DFT results

formula & space group & case & theory & surface formation energy [J m-2] \\
\hline
AlHf3N4 & Pm-3m & (110) surface & r2SCAN & 1.07 \\
MgCrO$_4$(111) surface & Cmcm & spin polarization neglected & r2SCAN & 0.68 \\